{"compound": "gaseous CoCl(CO)3", "system": "name: tricarbonylchlorocobalt", "method": "ωB97M-V//ωB97X-D3(BJ)", "remark": "a ground state's spin is unsure", "electronic energy of the singlet relative to the triplet [eV]": 0.55}
{"compound": "amorphous Si3N4 with 4.3×10¹⁴ cm⁻² NH2 and 4.3×10¹⁴ cm⁻² NH", "system": "(cyclopentadienyl)tris(dimethylamido)zirconium adsorbed, slab cell with a surface area of 1.16 nm²", "method": "rev-vdW-DF2//r²SCAN+rVV10", "remark": "not checked against measurements; one patch of a glass that a learned potential made; the slab has a lower form", "molecular adsorption energy (negative if bound) [eV]": -0.97}
{"compound": "gaseous Mo(CO)5(OH2)⁻", "system": "doublet, in loosely held pieces, anion of: aquapentacarbonylmolybdenum", "method": "ωB97X-D3(BJ)", "shortest Mo-C distance [Å]": 1.939}
{"compound": "fluorinated monoclinic HfO2(-111), with 18.3 F per nm²", "system": "one impact of a neutral 25 eV H atom, incident along the normal, aimed at a point 0.1 Å from the highest Hf atom, on a line that passes 0.54 Å from F 1.8 Å above the top and 0.10 Å from Hf at the top, slab at 0 K, depths below the host's highest atom, negative above it", "method": "r²SCAN molecular dynamics", "remark": "one trajectory, not a mean", "kinetic energy of the projectile (at 16.7 fs) [eV]": 22.56}
{"compound": "orthorhombic tantalum sulfide (Ta3S2)", "space_group": "Aem2", "system": "structure optimized with r2SCAN, axes chosen so that b > a > c", "method": "PBEsol + Boltzmann transport with a constant mean free path", "remark": "not checked against measurements; its Fermi surface is small, so slight doping could change this greatly", "transverse orbital magnetoresistance Δρ/ρ (averaged over three axes, with field times mean free path at 100 T nm) [%]": 5.0, "transverse orbital magnetoresistance Δρ/ρ (averaged over three axes, with field times mean free path at 1000 T nm) [%]": 150, "longitudinal orbital magnetoresistance Δρ/ρ (averaged over three axes, with field times mean free path at 100 T nm) [%]": 2.7, "longitudinal orbital magnetoresistance Δρ/ρ (averaged over three axes, with field times mean free path at 1000 T nm) [%]": 38}
{"compound": "neutral Ar atom interacting with a neutral V atom in vacuum", "system": "lowest-energy state found, with respect to the isolated atoms", "method": "scalar-relativistic r²SCAN", "remark": "not checked against measurements", "interaction energy (0.2 Å apart) [eV]": 7987.8, "interaction energy (0.25 Å apart) [eV]": 5096.3, "interaction energy (0.3 Å apart) [eV]": 3349.2, "interaction energy (0.35 Å apart) [eV]": 2290.0, "interaction energy (0.4 Å apart) [eV]": 1616.0, "interaction energy (0.45 Å apart) [eV]": 1169.4}
{"compound": "a-InGaZnO4 (low density, 4.75 g/cc)", "system": "Zn atom (with a share of the trapped electrons; neighbours O at 1.92, 1.95 and 1.99 Å; nearest metal In at 2.68 Å; 1.59 Å from the defect) at an O vacancy (charge 0; the missing O was bonded to 1 In and 3 Zn; nearest metals Zn at 1.6 Å, In at 1.6 Å, Zn at 2.3 Å, Zn at 3.0 Å and Zn at 3.1 Å)", "method": "DFT-r2SCAN", "remark": "such values missed their lab check; a learned potential made the glass; includes a lasting rearrangement of the glass", "quadrupole coupling C_Q of ⁶⁷Zn [MHz]": -13.4, "field-gradient asymmetry η": 0.74}
{"compound": "fcc Ag0.833Mg0.167 with random site occupancy", "method": "DFT-r2SCAN", "lattice constant a [Å]": 4.118, "mean Ag-Ag bond length [Å]": 2.915, "mean Ag-Mg bond length [Å]": 2.893, "mean Mg-Mg bond length [Å]": 3.085}
{"compound": "the reaction N2H4* + F* → NH2NH* + HF* on Rh(111)", "method": "optB88-vdW//rev-vdW-DF2", "remark": "not checked against measurements", "reaction energy (each species adsorbed separately) [eV]": -0.15}
{"compound": "In-Zn-O in the amorphous phase (In:Zn at. ratio 5:1)", "system": "In atom (bonded to 5 O; 3.12 Å from the defect) at interstitial H (charge -1; as H on metal; nearest metals In at 2.0 Å, In at 2.0 Å, In at 2.7 Å, In at 3.1 Å and In at 3.2 Å)", "method": "DFT-r2SCAN", "remark": "such values missed their lab check, which had only other elements; a learned potential made the glass; usually not the lowest form at this charge; includes a lasting rearrangement of the glass", "quadrupole coupling C_Q of ¹¹⁵In [MHz]": 169, "field-gradient asymmetry η": 0.65}
{"compound": "magnesium oxide (MgO)", "system": "F_O–F_O center, lowest-energy configuration for each charge state", "method": "DD-r²SCAN", "remark": "not checked against measurements", "relaxation volume (charge 0) [Å³]": 15.2, "slope of the formation energy with tensile biaxial strain in the (001) plane (charge 0, minimum over orientations) [meV/%]": -289, "slope of the formation energy with tensile biaxial strain in the (001) plane (charge 0, maximum over orientations) [meV/%]": -216, "slope of the formation energy with tensile strain under uniaxial stress along [110] (charge 0, minimum over orientations) [meV/%]": -176, "slope of the formation energy with tensile strain under uniaxial stress along [110] (charge 0, maximum over orientations) [meV/%]": -95}
{"compound": "formation of cyclo[C(CHCH)CHCHCHCHCH]* and H* from cyclo[C(CHCH2)CHCHCHCHCH]* on the Mo(110) facet", "method": "RPBE//rev-vdW-DF2", "remark": "not checked against measurements", "reaction energy (each species adsorbed separately) [eV]": -0.22}
{"compound": "amorphous In-Ga-Zn-O (In:Ga:Zn = 10:1:1)", "system": "O atom (bonded to 3 In; 2.32 Å from the defect) at interstitial H (charge -1; as a hydroxyl; nearest metals In at 2.6 Å, Ga at 2.6 Å, Ga at 2.8 Å, In at 2.8 Å and In at 3.1 Å)", "method": "DFT-r2SCAN", "remark": "not checked against measurements; a learned potential made the glass; it may ionize in a larger cell; metals trap two of the electrons, and in HSE06 such forms are almost never as stable as charge +1; includes a lasting rearrangement of the glass; without the cell's charged background, about 0.2 eV higher per unit of positive charge; with the core hole its sign may differ", "initial-state O 1s binding-energy shift (relative to its element's mean in the defect-free film) [eV]": 0.10, "initial-state O 1s binding-energy shift (relative to the same atom without the defect) [eV]": 0.13}
{"compound": "otherwise H-covered Si(001)-2×1 with unrebonded SB steps", "system": "reaction SiHCl3(g) → SiCl3* + H* (dissociative adsorption) at two neighbouring atoms of a step's edge (bare Si and bare Si), 4.73 nm² cell", "method": "transition-state theory on r²SCAN+rVV10", "remark": "this method missed its lab check on barriers; a spin crossing wasn't calculated; its electronic state is in doubt", "log10 of the rate of crossing the barrier in s⁻¹ (from the gas at 1 Torr, per free site, 400 °C)": 0.5, "log10 of the rate of crossing the barrier in s⁻¹ (from the gas at 1 Torr, per free site, 600 °C)": 0.8, "log10 of the rate of crossing the barrier in s⁻¹ (from the gas at 1 Torr, per free site, 800 °C)": 1.1, "log10 of the rate of crossing the barrier in s⁻¹ (from the gas at 1 Torr, per free site, 1000 °C)": 1.3, "log10 of the rate constant of crossing the barrier in s⁻¹ (from the adsorbed state, 400 °C)": 9.0, "log10 of the rate constant of crossing the barrier in s⁻¹ (from the adsorbed state, 600 °C)": 9.8}
{"compound": "In-Zn-O in the amorphous phase (In:Zn at. ratio 1:5)", "system": "Zn atom (bonded to 4 O at 1.91 to 2.03 Å), undefected host, quenched structure no. 2", "method": "r²SCAN with semicore states", "remark": "such values missed their lab check; a learned potential made the glass; the sign means little, as η is near 1", "quadrupole coupling C_Q of ⁶⁷Zn [MHz]": 18.2}
{"compound": "gas-phase dissociation Sc(vinyl)Cl2⁻ (rearranged) → Sc(vinyl)Cl + Cl⁻", "method": "ωB97M-V//ωB97X-D3(BJ)", "remark": "not checked against measurements", "dissociation energy at 0 K [eV]": 2.93}
{"compound": "CH2CHCCH* dissociation to CHCHCCH* + H* at the (10-15) surface of ruthenium", "method": "rev-vdW-DF2", "remark": "not checked against measurements", "reaction energy (each species adsorbed separately) [eV]": -0.20}
{"compound": "polar orthorhombic (Pca21) ZrO2 with Ca on 3.12% of the cation sites and compensating vacancies on 1.56% of the O sites", "system": "(001) film at -1% biaxial strain, one quasi-random Zr31CaO63 cell", "method": "r²SCAN+rVV10", "density [g/cm³]": 5.984, "effective polar phonon frequency [cm-1]": 310}
{"compound": "interstitial H in amorphous In-Ga-Zn oxide (In:Ga:Zn = 1:4:1)", "system": "174-atom sample no. 6, Fermi level at the conduction band minimum, against ½H2", "method": "DD-PBE0", "remark": "a learned potential made the glass; not checked against measurements; includes a lasting rearrangement of the glass", "formation energy at the most stable site (charge -1, as a hydroxyl beside two trapped electrons) [eV]": -1.00}
{"compound": "interstitial O near the interface of amorphous Al2O3 on amorphous InGaZn4O7", "system": "7.0 Å into the amorphous InGaZn4O7 from interface 2, bonded to 1 In + 3 Zn at charge +2, bonded to 1 Ga + 2 In + 1 Zn at charge -2", "method": "DFT-HSE06", "remark": "one site in one model; a metastable level; the glass itself may hold the carrier; the defect moves or rebonds away from this site; this method missed its lab check; includes rebonding", "mass-weighted displacement ΔQ between the charge states (0/-1) [amu^½ Å]": 12.5}
{"compound": "amorphous In-Ga-Zn-O (In:Ga:Zn = 1:1:2)", "system": "O atom (bonded to 2 In, 1 Ga and 1 Zn; 2.93 Å from the defect) at an O vacancy holding one H (charge -1; as H on metal; the missing O was bonded to 1 In, 1 Ga and 2 Zn; nearest metals Zn at 2.1 Å, In at 2.3 Å, Zn at 2.3 Å, Ga at 2.5 Å and Ga at 3.4 Å)", "method": "HSE06 on r²SCAN geometries", "remark": "such values missed their lab check; a learned potential made the glass; metals trap two of the electrons, and in HSE06 such forms are almost never as stable as charge +1; includes a lasting rearrangement of the glass", "quadrupole coupling C_Q of ¹⁷O [MHz]": -4.03}
{"compound": "a regular Si-Si bond near the interface of SiO2 on Si(001)", "system": "0.2 Å into the amorphous SiO2 from interface 2, total charge 0, reaction: Si-Si + H2 → Si-H + H-Si", "method": "HISS", "remark": "one path at one site in one model; a route with other bond changes is lower; not checked against measurements", "forward barrier [eV]": 2.69, "reverse barrier [eV]": 2.39}
{"compound": "gas-phase oxidative addition MoHCp(CO)2 + NH3 → MoH2(NH2)Cp(CO)2", "method": "transition-state theory with Eckart tunneling on ωB97M-V//ωB97X-D3(BJ)", "remark": "this method missed its lab check on rates; may be far slower at low pressure; the pair may be trapped as a complex", "log10 of the reaction probability per collision (100 °C, high-pressure limit)": -8.7, "log10 of the reaction probability per collision (200 °C, high-pressure limit)": -7.9, "log10 of the reaction probability per collision (300 °C, high-pressure limit)": -7.3, "log10 of the reaction probability per collision (400 °C, high-pressure limit)": -6.8}
{"compound": "CF3CHF⁺ → F⁺ + CF3CH in the gas phase", "system": "parent molecule: 1,2,2,2-tetrafluoroethyl radical", "method": "ωB97M-V//ωB97X-D3(BJ)", "remark": "not checked against measurements", "dissociation energy at 0 K [eV]": 13.10}
{"compound": "an isolated pair of neutral Cl and Ge atoms", "system": "lowest electronic state found, positive if the Ge end is positive", "method": "scalar-relativistic r²SCAN", "dipole moment (0.2 Å apart) [D]": -0.12, "dipole moment (0.25 Å apart) [D]": -1.08, "dipole moment (0.3 Å apart) [D]": -2.46, "dipole moment (0.35 Å apart) [D]": -4.62, "dipole moment (0.4 Å apart) [D]": -4.00, "dipole moment (0.45 Å apart) [D]": -4.80}
{"compound": "aqueous cleavage of the In-O bond of In(OH)2(H2O)-OSn(OH)3 (a cluster model of an oxide of In, Ga, Zn or Sn, such as IGZO or ITO) by HCl", "system": "reactants plus 3 explicit H2O, preformed etchant complex conc. 1 M, incoming group attaches to the metal first", "method": "PBE0-D3(BJ)/SMD//B3LYP-D4", "remark": "this method missed its lab check; the change with temperature is unreliable; the metal has fewer neighbors than in many solids, so may react far more easily than its film; the metal may hold too few waters; ωB97M-V's barriers on metals are below measured ones; forms with a further bridge, which can be much lower, were left out", "log10 of the Eyring rate per bond in s⁻¹ (80 °C, 1 mol/L of preassociated etchant)": 6.7}
{"compound": "SiO2 in non-crystalline form", "system": "reaction Si-O + H2O → Si-OH + H-O of one molecule with one Si-O bond, encounter complex before reaction at one typical 1.63 Å bond, first shell of attacked Si: 4 O, of departing O: 2 Si, angle at O 142°", "method": "r²SCAN+rVV10", "remark": "a learned potential made the glass", "Bader charge of the attacked Si [e]": 3.28, "Bader charge of the leaving O [e]": -1.63, "Bader charge of the molecule's O [e]": -1.23, "Bader charge of the transferred H [e]": 0.62}
{"compound": "gaseous GeClI3", "system": "name: chlorotriiodogermane", "method": "ωB97X-D3(BJ)", "zero-point energy [eV]": 0.106, "lowest harmonic wavenumber [cm-1]": 62, "highest harmonic wavenumber [cm-1]": 445}
{"compound": "amorphous In-Ga-Zn-O (In:Ga:Zn = 2:1:1)", "system": "In atom (neighbours O at 2.04, 2.10, 2.11 and 2.18 Å; nearest metal Zn at 2.92 Å; 2.57 Å from the defect) at an O vacancy (charge +1; the missing O was bonded to 3 In and 1 Zn; nearest metals In at 2.1 Å, Zn at 2.2 Å, In at 2.2 Å, In at 2.6 Å and Ga at 3.3 Å)", "method": "HSE06 on r²SCAN geometries", "remark": "a learned potential made the glass; it may ionize in a larger cell; this form is never the stable one in HSE06", "net s spin on the atom (in its PAW sphere) [electrons]": 0.009, "net p spin on the atom (in its PAW sphere) [electrons]": 0.002, "net d spin on the atom (in its PAW sphere) [electrons]": 0.000}
{"compound": "Ba3Zr2O7 member of the Ruddlesden-Popper homologous series", "system": "(001) film at 0% biaxial strain, space group Cmcm", "method": "DFT-PBEsol", "remark": "not checked against measurements; functionals give different space groups", "strain energy relative to the stress-free cell [meV per formula unit]": 0.1, "mean in-plane stress (positive if tensile) [GPa]": 0.0}
{"compound": "wurtzite polymorph of ZnO with S substituting for 2.08 of every 100 anions", "system": "unstrained Zn48O47S supercell", "method": "r²SCAN+rVV10", "mean Born effective charge of Zn (perpendicular to c) [e]": 2.09, "mean Born effective charge of Zn (along c) [e]": 2.14, "mean Born effective charge of O (perpendicular to c) [e]": -2.10, "mean Born effective charge of O (along c) [e]": -2.15, "mean Born effective charge of S (perpendicular to c) [e]": -1.47, "mean Born effective charge of S (along c) [e]": -1.62}
{"compound": "rutile GeO2", "space_group": "P4_2/mnm", "system": "N_O, direction-averaged, q = -1, n_def = 1e20 cm⁻³, carrier-phonon scattering not included", "method": "PBEsol (partly with r²SCAN force constants) + T-matrix and Boltzmann transport", "remark": "the same calculation in r2SCAN missed its lab check on dopants that give free carriers", "lattice thermal conductivity at 300 K (with only the defect's mass change) [W/(m K)]": 44.9}